Calculated properties

Compound  Space group  Case  Functional  Remark  E_surf [J/m²]
TaVN (11-20)  P3m1  slab thickness = 4.5 Å  r²SCAN+SOC  doubtful: it includes the strain energy of another functional's geometry  2.9